Computed values

Task: estimate the r2SCAN result for UZr₇B₁₆ (P6/mmm, #191).
Answer: ρ 6.87 g/cm³, energy above the lowest-energy combination of other phases 57 meV per atom, cohesive energy of the solid 6.96 eV atom⁻¹ and electronic density of states at the Fermi level N(EF) 0.16 per eV per atom

Q: What does r2SCAN give for the (001) surface of H3P7O9 (P-1) (another cut) (remark: perhaps lowered by a distortion)?
A: The surface energy per unit area is 0.19 J m⁻².

Task: estimate the r2SCAN, Reuss's bound at 300 K result for ReRuAlSi₂ (I4mm, #107).
Answer: BR (300 K, r2SCAN) 224.7 GPa

Task: estimate the r2SCAN result for Ba₃In₂WO₉ (P3̄m1, #164).
Answer: ΔHf -2.61 eV atom⁻¹

Q: What does r2SCAN+rVV10 give for Ba6Ga2TeO12 (Fmmm)?
A: The modulus of elasticity in shear is 41 GPa and the elastic modulus is 108 GPa.

Q: What does r2SCAN give for LiNiCuSi (F4̄3m, #216)?
A: The modulus of elasticity in shear is 71 GPa and the elastic modulus is 183 GPa.

Q: What does r2SCAN+rVV10 give for KNa₃Ga₄Te₈ (C2, #5)?
A: The ρ is 4.51 g/cm³ and the cohesive energy of the solid is 2.99 eV atom⁻¹.

Task: estimate the r2SCAN+rVV10, against HSE06's band edges result for Hᵢ in HgBe₇Te₈ (Pm, #6).
Answer: donor depth below Ec 1.34 eV, acceptor charge transition level referenced to the VBM 0.24 eV, depth ΔE of the deepest defect level from the closer of Ec and Ev 0.24 eV and H⁺ interstitial formation energy at the valence band edge 1.66 eV

Q: What does r2SCAN give for Si₆O₁₁S₂ (C2, #5)?
A: The V/N is 16.1 Å^3/atom.

Q: What does r2SCAN give for ScHf3C4 (I4/m)?
A: The V/N is 12.5 Å^3/atom.

Task: estimate the PBEsol result for alpha-NaVO₃ (C2/c, #15).
Answer: modulus of elasticity in shear 18 GPa and elastic modulus 46 GPa

Q: What does PBEsol give for BaMgPd (P4/nmm, #129)?
A: The V/N is 26.9 Å^3/atom.